## bare Ti(0001), F atom (in C5HF4O2; bonded to C; one of 4 alike) of reacted hexafluoroacetylacetone (enol) (split into C5HF4O2 (on Ti), 2 × F (on Ti) and H (on Ti)), coverage 0.84 per nm²
r²SCAN on r²SCAN+rVV10 geometries results
remark: other products may be lower
ground-state QTAIM charge of F: -0.67 e
final-state partial charge on F from Bader analysis, including the charge of the core hole: 0.03 e
increase in the adsorbate's Bader electron population with the core hole (an overestimate of the charge transfer): 0.49
full span of initial-state F 1s XPS shifts within the set of like atoms (highest − lowest): 0.15 eV

## Ni2Al3 (No. 164), interstitial F atom, most stable site, F next to 2 Al, host Ni displaced off the lattice sites
r2SCAN meta-GGA results
q_Bader(F): -1.00 e
QTAIM atomic basin volume of F: 11.9 Å³

## amorphous InGaZnO4 with 6.9 OH groups/nm², F atom (in a molecule with no bond to the surface; bonded to Cl; accepting an H bond from O; one of 2 alike) of intact adsorbed ClF3, surface coverage 0.86 nm⁻²
r²SCAN on r²SCAN+rVV10 geometries results
remark: one small patch, and a learned potential made the glass; the surface is metastable, as it has a lower form; at best metastable, as a reacted form is lower
ground-state QTAIM charge of F: -0.47 e
full span of initial-state F 1s XPS shifts within the set of like atoms (highest − lowest): 0.33 eV

## pristine GaAs (110) facet, F atom (bonded to Ga of the surface; F-surface Ga 1.77 Å) of reacted NF3 (split into FN (on As and Ga) and 2 × F (on Ga)), surface coverage 0.74 nm⁻²
r²SCAN on r²SCAN+rVV10 geometries results
remark: other products may be lower
ground-state QTAIM charge of F: -0.74 e
final-state partial charge on F from Bader analysis, including the charge of the core hole: 0.00 e
increase in the adsorbate's Bader electron population with the core hole (an overestimate of the charge transfer): 0.29

## clean m-ZrO2(-111), F atom (bonded to 3 Zr of the surface) of reacted CF2 (split into CF (on O and Zr) and F (on Zr)), surface coverage 0.75 nm⁻²
r²SCAN on r²SCAN+rVV10 geometries results
remark: other products may be lower
ground-state QTAIM charge of F: -0.78 e
final-state partial charge on F from Bader analysis, including the charge of the core hole: -0.02 e
increase in the adsorbate's Bader electron population with the core hole (an overestimate of the charge transfer): 0.22

## clean m-HfO2(001), F atom (bonded to Si) of intact adsorbed SiF4, surface coverage 0.95 nm⁻²
r²SCAN on r²SCAN+rVV10 geometries results
remark: the surface is metastable, as it has a lower form; at best metastable, as a reacted form is lower; a bond of the surface opens
ground-state QTAIM charge of F: -0.81 e
final-state partial charge on F from Bader analysis, including the charge of the core hole: 0.02 e
increase in the adsorbate's Bader electron population with the core hole (an overestimate of the charge transfer): 0.16

## bare (100)-oriented copper surface, F atom (in F3S, which has no bond to the surface; bonded to S; one of 3 alike) of reacted SF6 (split into F3S (with no bond to the surface) and 3 × F (on Cu)), surface coverage 0.99 nm⁻²
r²SCAN on r²SCAN+rVV10 geometries results
remark: other products may be lower; a charge-transfer final state, so the main line may lie higher
final-state partial charge on F from Bader analysis, including the charge of the core hole: 0.01 e
increase in the adsorbate's Bader electron population with the core hole (an overestimate of the charge transfer): 0.68

## TiN(111), with a full layer of NH in the places of the next N, F atom (in F5W; bonded to W) of the adsorbed product of the step N-H* + WF6 → N-WF5* + HF, coverage 1.08 per nm²
r²SCAN on r²SCAN+rVV10 geometries results
remark: an idealized termination; the product may have lower forms
ground-state QTAIM charge of F: -0.65 e

## (0001) surface of AlN with three fluorine atoms for every four outermost aluminum atoms, surface F atom (bonded to Al; 0.1 Å below the adsorbate-free surface's top heavy atom; one of 4 alike) beside intact adsorbed PH3, surface coverage 1.00 nm⁻²
r²SCAN on r²SCAN+rVV10 geometries results
remark: the slab has an unscreened polarization field; a bond of the surface opens
ground-state QTAIM charge of F: -0.86 e
final-state partial charge on F from Bader analysis, including the charge of the core hole: -0.01 e
full span of initial-state F 1s XPS shifts within the set of like atoms (highest − lowest): 0.58 eV

## (100)-oriented Si0.5Ge0.5 in the 2×1 dimer reconstruction with one chemisorbed Cl at every dimer atom, F atom (bonded to Si of the surface; one of 3 alike) of reacted ClF3 (split into Cl (on Si) and 3 × F (on Si)), surface coverage 0.82 nm⁻²
r²SCAN on r²SCAN+rVV10 geometries results
remark: one random arrangement of the alloy; other products may be lower
ground-state QTAIM charge of F: -0.85 e
final-state partial charge on F from Bader analysis, including the charge of the core hole: -0.05 e
increase in the adsorbate's Bader electron population with the core hole (an overestimate of the charge transfer): 0.17
full span of initial-state F 1s XPS shifts within the set of like atoms (highest − lowest): 0.37 eV

## alpha-quartz germanium dioxide, complex formed by a F-on-O substitution and a Hf-on-Ge substitution, charge +1, atom: F with 1 Ge at 1.73 Å, part of the defect
r2SCAN meta-GGA results
F Bader charge q (ground state): -0.71 e

## fluorinated (111)-oriented bixbyite In2O3 surface with 3.4 μ-F per nm², F atom (in F5Mo; bonded to Mo, and to In of the surface; F-Mo 2.08 Å, F-surface In 2.12 Å) of reacted MoF6 (split into F5MoO (with O from the slab, on In) and F (on In)), surface coverage 0.56 nm⁻²
r²SCAN on r²SCAN+rVV10 geometries results
remark: other products may be lower
ground-state QTAIM charge of F: -0.74 e
final-state partial charge on F from Bader analysis, including the charge of the core hole: -0.01 e
increase in the adsorbate's Bader electron population with the core hole (an overestimate of the charge transfer): 0.30

## bare C54-TiSi2(001), F atom (bonded to Si) of intact adsorbed SiF2, coverage 0.64 per nm²
r²SCAN on r²SCAN+rVV10 geometries results
remark: the thin slab distorts; the surface is metastable, as it has a lower form; a bond of the surface opens
ground-state QTAIM charge of F: -0.86 e
final-state partial charge on F from Bader analysis, including the charge of the core hole: -0.09 e
increase in the adsorbate's Bader electron population with the core hole (an overestimate of the charge transfer): 0.90

## ZnO(0001) (wurtzite, hydroxylated, 5.6 bridging OH/nm²), F atom (bonded to Mo, and to Zn of the surface) of intact adsorbed MoF6, surface coverage 0.92 nm⁻²
r²SCAN on r²SCAN+rVV10 geometries results
remark: the slab has an unscreened polarization field; partly dissociated, with a bond stretched by over 18%; a bond of the surface opens
ground-state QTAIM charge of F: -0.73 e
final-state partial charge on F from Bader analysis, including the charge of the core hole: -0.04 e
increase in the adsorbate's Bader electron population with the core hole (an overestimate of the charge transfer): 0.17

## Si(111), with one CH3 on each top Si atom, F atom (bonded to C of the surface) of reacted XeF2 (split into Xe (with no bond to the surface), CH3F (with CH3 from the slab, with no bond to the surface) and F (on Si)), coverage 0.87 per nm²
r²SCAN on r²SCAN+rVV10 geometries results
remark: other products may be lower
ground-state QTAIM charge of F: -0.67 e
final-state partial charge on F from Bader analysis, including the charge of the core hole: 0.07 e
increase in the adsorbate's Bader electron population with the core hole (an overestimate of the charge transfer): 0.26

## HfSiO4 (hafnium silicate) (No. 141), complex formed by a F-on-O substitution and a Hf vacancy, charge -3, atom: F with 1 Si at 1.62 Å and 1 Hf at 2.40 Å, part of the defect
r2SCAN meta-GGA results
F Bader charge q (ground state): -0.84 e

## bare (110)-oriented tungsten surface, F atom (bonded to 2 W of the surface; one of 3 alike) of the adsorbed product of the step WF4* → WF3* + F* (earlier: WF6 dissociates at its bond to F, then the fragment gives F to the face), surface coverage 0.88 nm⁻²
r²SCAN on r²SCAN+rVV10 geometries results
remark: the product may have lower forms
ground-state QTAIM charge of F: -0.71 e
final-state partial charge on F from Bader analysis, including the charge of the core hole: -0.05 e
increase in the adsorbate's Bader electron population with the core hole (an overestimate of the charge transfer): 0.42
full span of initial-state F 1s XPS shifts within the set of like atoms (highest − lowest): 0.25 eV